DFT results

formula; case; theory; remark; result
non-crystalline In–Ga–Zn oxide with [In]:[Ga]:[Zn] = 1:1:4; "O atom (bonded to 1 In and 3 Zn; 3.04 Å from the defect) at an O vacancy (charge 0; the missing O was bonded to 4 Zn; nearest metals Zn at 1.7 Å, Zn at 1.8 Å, Zn at 2.0 Å, Zn at 2.1 Å and Zn at 2.8 Å)"; DFT-r2SCAN; "such values missed their lab check; a learned potential made the glass"; "quadrupole coupling C_Q of ¹⁷O -3.81 MHz; field-gradient asymmetry η 0.30"
amorphous oxide of In and Zn in the atomic ratio 1:1; O atom (bonded to 2 In and 2 Zn at 1.97 to 2.15 Å), pristine, quenched model 4; r²SCAN with semicore states; "such values missed their lab check; a learned potential made the glass; the sign means little, as η is near 1"; quadrupole coupling C_Q of ¹⁷O 3.08 MHz
non-crystalline In–Ga–Zn oxide with [In]:[Ga]:[Zn] = 3:1:2; "O atom (bonded to 3 In and 1 Zn; 2.85 Å from the defect) at interstitial H (charge +1; as a hydroxyl; nearest metals Zn at 2.5 Å, Ga at 2.5 Å, In at 2.6 Å, In at 2.8 Å and In at 2.9 Å)"; DFT-r2SCAN; "such values missed their lab check; a learned potential made the glass"; "quadrupole coupling C_Q of ¹⁷O 1.56 MHz; field-gradient asymmetry η 0.72"
amorphous InGaZnO4; "O atom (bonded to 2 Ga and 1 Zn; 2.43 Å from the defect) at interstitial H (charge -1; as a hydroxyl; nearest metals Zn at 2.5 Å, Zn at 2.5 Å, Ga at 2.7 Å, In at 2.9 Å and Ga at 3.0 Å)"; LAK on r²SCAN geometries; "such values missed their lab check; a learned potential made the glass; it may ionize in a larger cell; metals trap two of the electrons, and in HSE06 such forms are almost never as stable as charge +1"; quadrupole coupling C_Q of ¹⁷O -5.19 MHz
non-crystalline In–Ga–Zn oxide with [In]:[Ga]:[Zn] = 3:1:1; "O atom (bonded to 2 In and 1 Ga; 3.08 Å from the defect) at an O vacancy holding two H (charge +2; as one H on metal and a hydroxyl; the missing O was bonded to 2 In and 2 Zn; nearest metals In at 2.0 Å, Zn at 2.2 Å, In at 2.4 Å, Zn at 2.7 Å and Zn at 3.1 Å)"; LAK on r²SCAN geometries; "such values missed their lab check; a learned potential made the glass"; quadrupole coupling C_Q of ¹⁷O 4.07 MHz
amorphous In-Ga-Zn oxide (In:Ga:Zn = 2:1:1); O atom (bonded to 3 In and 1 Zn at 1.96 to 2.42 Å), defect-free, quenched sample 6; HSE06 on r²SCAN geometries; "such values missed their lab check; a learned potential made the glass"; quadrupole coupling C_Q of ¹⁷O 3.35 MHz
amorphous oxide of In and Zn in the atomic ratio 1:3; "O atom (bonded to 1 In and 3 Zn; to 2 In and 2 Zn without the defect; 3.09 Å from the defect) at interstitial H (charge -1; as a hydroxyl; nearest metals Zn at 2.3 Å, Zn at 2.3 Å, Zn at 2.4 Å, Zn at 2.5 Å and Zn at 2.7 Å)"; LAK on r²SCAN geometries; "such values missed their lab check; a learned potential made the glass; it may ionize in a larger cell; metals trap two of the electrons, and in HSE06 such forms are almost never as stable as charge +1; includes a lasting rearrangement of the glass; the sign means little, as η is near 1"; quadrupole coupling C_Q of ¹⁷O 2.68 MHz
non-crystalline In–Ga–Zn oxide with [In]:[Ga]:[Zn] = 4:2:3; "O atom (bonded to 1 In, 1 Ga and 2 Zn; 3.87 Å from the defect) at interstitial H (charge +1; as a hydroxyl; nearest metals Zn at 2.5 Å, Zn at 2.5 Å, In at 2.5 Å, Ga at 2.8 Å and Ga at 2.8 Å)"; HSE06 on r²SCAN geometries; "such values missed their lab check; a learned potential made the glass"; quadrupole coupling C_Q of ¹⁷O 1.55 MHz